Calculated properties

- thermal ALD of Ir on Ir(111) from Ir(hfac)(CO)2, then chd, doses: 10 Pa for 2 s then 100 Pa for 10 s, with 5 s purges, chd: 1,3-cyclohexadiene, hfac: hexafluoroacetylacetonate: a mean-field microkinetic model on optB88-vdW//rev-vdW-DF2 (worse than guessing on published processes) (remark: this model missed its lab check; the model has no sink for the precursor's carbon, so any that stays limits growth; no growth of Ir, with solid C favoured; that may be false, as this functional puts deposition too far uphill) net growth per cycle (GPC) of Ir at 100 °C 0.043 atoms/nm²